First-principles data

compound	space group	method	formation energy from the elements [eV per atom]
ScHf5	P-62m	HSE	0.0
AlGaMgSeSTe₂	P1	GGA-PBEsol	-0.7
BiMg₃ClI₂	Pm	GGA-PBEsol	-0.9
Ag₂LiSbS₄	I4̄	optB86b-vdW	-0.4